- orthorhombic Ra2BiO4 (Cmmm, orthorhombic): r2SCAN meta-GGA net magnetic moment 0.0 μB/atom
- AuInS2 (I-42d): r2SCAN meta-GGA net magnetic moment 0.0 μB/atom
- tetragonal La2MgAg2 (P4/mbm, tetragonal): r2SCAN meta-GGA net magnetic moment 0.0 μB/atom
- rhombohedral Mn5O8 (R-3m, rhombohedral): r2SCAN+U net magnetic moment 1.0 μB/atom
- cubic AlCrF6 (Fm-3m, cubic): DFT (PBE) net magnetic moment 0.0 μB/atom
- tetragonal W2Ru5SnB2 (P4/mbm, tetragonal): DFT (PBE) net magnetic moment 0.0 μB/atom
- tetragonal Y2Pd4P3 (I-4m2, tetragonal): r2SCAN meta-GGA net magnetic moment 0.0 μB/atom
- monoclinic CaVO3 (P21/c, monoclinic): r2SCAN+U net magnetic moment 0.2 μB/atom
- tetragonal KRuN (P4/nmm, tetragonal): r2SCAN+rVV10 net magnetic moment 0.0 μB/atom
- hexagonal MoSi2N4 (P63/mmc, hexagonal): r2SCAN+D4 net magnetic moment 0.0 μB/atom
- tetragonal NiNb2O6 (P42/mnm, tetragonal): r2SCAN meta-GGA net magnetic moment 0.0 μB/atom
- Hf2CH (P3m1): r2SCAN meta-GGA net magnetic moment 0.0 μB/atom
- tetragonal CeFe8Ni4 (I4/mmm, tetragonal): r2SCAN meta-GGA net magnetic moment 1.8 μB/atom
- LaAcF6 (Pmmn): r2SCAN+rVV10 net magnetic moment 0.0 μB/atom
- orthorhombic CoF3 (Immm, orthorhombic): r2SCAN+U net magnetic moment 0.0 μB/atom
- monoclinic EuAl2H8 (C2/m, monoclinic): r2SCAN meta-GGA (remark: the magnetic order is undecided) net magnetic moment 0.6 μB/atom